| Crystal | Symmetry | Case | Method | Result |
|---|---|---|---|---|
| Cd5HgS2Se4 | P3m1 | +1.6% biaxial strain in the (0001) plane | Stillinger-Weber (force field) | energy relative to the unstrained cell 4.959 meV/atom; mean in-plane stress, positive in tension 1.813 GPa |
| CoNiSi2 | Pmc21 | - | DFT (PBE) | lattice constant a 3.128 Å; lattice constant b 5.829 Å; lattice constant c 5.246 Å; density 6.035 g/cm³; mean distance to the nearest neighbour 2.279 Å; shortest distance from Ni to its first shell of neighbours 2.301 Å |